Computed values

- Se-doped InAlP2 (P4̅m2), 6.25% Se_P, 1.4×10²¹ cm⁻³, ordered alloy phase, periodic dopants in the neutral charge state, undoped r2SCAN lattice vectors, spin-orbit effects omitted: HSE06 on r2SCAN geometries (remark: this method missed its lab check; the sampled k-points may miss some valleys) EF − EV 2.661 eV, electron optical mass 0.417 mₑ, unscreened free-carrier plasma energy 2.12 eV
- Br/InP(110) with 16.3 Br atoms nm⁻² adsorbed on the originally clean surface, removal of one surface atom as InBr2(g), surface area of 1.47 nm² per cell: r2SCAN+rVV10 (remark: not checked against measurements; a lower structure may exist; a rebuilt layer, which a real surface needn't reach; an upper bound) removal energy at the easiest site found, with any ligands taken from the surface 3.09 eV
- cubic diamond (C), Na_C center, charge -1, spin 1, about C2v symmetry, nucleus: C with 4 C at 1.54 to 1.56 Å, 2.56 Å from the atom with the most spin, mean of 2 alike: r2SCAN on HSE06 geometries integrated spin magnetization in the atom's Voronoi volume 0.017 electrons
- N2O(ads) → NO(ads) + N(ads) on acetylacetonate-covered Mo(110) (2.3 ligands/nm²), 1.75 nm² cell, acac: acetylacetonate: r2SCAN+rVV10//rev-vdW-DF2 (remark: not checked against measurements; the layer rearranges into a higher form than its reference, and a lower one may exist; an adsorbed state may be short-lived; it may split as it lands; the layer has a lower arrangement that the search missed) ΔEr (each adsorbed species calculated separately) -2.12 eV
- silanol-terminated SiO2 (α-cristobalite, (101) face) with 4.9 single ≡Si–OH sites per nm², C atom (in C12H30HfN3; bonded to 2 H, N and C; one of 6 alike) of the adsorbed product of the step O-H* + Hf(NEt2)4 → O-Hf(NEt2)3* + HNEt2, adsorbed at an areal density of 0.61/nm²: HSE06 ΔSCF on r2SCAN+rVV10 geometries (remark: not checked against measurements; the product may have lower forms) core-level C 1s binding-energy shift (relative to C bonded to 2 H, N and C in gaseous Hf(NEt2)4, a mean over 8 such atoms) -0.14 eV
- the aqueous cleavage of the Si-F bond of Si(SiH3)3-F (a cluster model of silicon after a halogen's etch) by acid hydrolysis with H3O⁺, 2 further explicit waters, etchant at 1 mol/L, direct path with no adduct: PBE0-D3(BJ)/SMD//B3LYP-D4 (remark: this method missed its lab check; probably too high, as the hydronium must stay beside the bond) maximum Gibbs energy rise from the reactants or any minimum to a later transition state at 25 °C 81.1 kJ/mol, log10 of the Eyring rate constant per bond (s⁻¹) at 25 °C and 1 M etchant -1.4
- H-terminated Si(100)-(2×1) (one H per dimer atom), band of the scissor of CH2 bonded to two C (mixed with the antisymmetric deformation of CH3 bonded to O; one mode per cell) at the reacting site after the step Si-H* + Si(nPr)(OMe)3 → Si-Si(nPr)(OMe)2* + MeOH, in-plane cell area of 1.2 nm²: rev-vdW-DF2 (remark: not checked against measurements; the product may have lower forms) integrated IR absorption intensity per cell, polarised along the surface normal 0.6 km/mol
- the aqueous reaction SiH3(CH3) + HF → SiH2F(CH3) + H2, undissociated molecules at 1 mol/L in pure water, no explicit solvent: DLPNO-CCSD(T)/CBS//B3LYP-D4 plus ωB97M-V/SMD solvation (remark: checked against only a few measurements; the continuum hydrates HF too weakly) change in Gibbs energy on reaction at 25 °C -100.7 kJ/mol
- F on O's site in amorphous Ga-Zn oxide (Ga:Zn = 1:2), mean over sites: HSE06 (relaxed in HSE06) (remark: a learned potential made the glass; not checked against measurements) Fermi level, counted upwards from the conduction band minimum, at which the ion takes two electrons and parts into a neutral O vacancy and a distant ion (charge +1) 0.21 eV
- gas-phase reaction NbCp(CO)4 → Nb(CO)4 + Cp: a collision-limit estimate on CCSD(T)//PBE0-D3(BJ) with Lindemann falloff (remark: not checked against measurements) upper bound on the rate constant as log10(k/s⁻¹), 300 °C, 100 Pa N2 -23.1
- hydroxyl-covered α-Al2O3(0001) surface bearing 15.3 bridging OH groups nm⁻², reaction O-H* + O-Hf(NEtMe)3* → (O)2Hf(NEtMe)2* + HNEtMe (later ligand exchange; following O-H* + Hf(NEtMe)4 → O-Hf(NEtMe)3* + HNEtMe; the grafted Hf is bonded to one O and two OH of the surface), A = 1.37 nm² per surface cell: RPBE//r2SCAN+rVV10 (remark: r2SCAN+rVV10 missed its lab check on barriers; the path ends above the lowest product, and the step's own rise may be far lower) maximum uphill energy along the full pathway through desorption, from any state to any later one 0.12 eV
- bare ZrN(100), ordered monolayer of the amine C6H7N (R-NH2 → RNH2*, R = phenyl): optB88-vdW on rev-vdW-DF2 geometries (remark: not checked against measurements; a small difference, which magnifies errors) ΔE per added molecule (3.18 → 3.82 molecules/nm², ΔE < 0 favorable) -1.3 eV, ΔE per added molecule (3.82 → 4.77 molecules/nm², ΔE < 0 favorable) -0.6 eV